Q: What does SevenNet-0 (machine-learned potential) give for CaLa2RhS5O (P1) (remark: doubtful: the cell and its end members may not have kept one structure)?
A: The enthalpy of mixing ΔH_mix from the R-3 end members CaLa₂RhO₆ and CaLa₂RhS₆ is -13.02 meV atom⁻¹.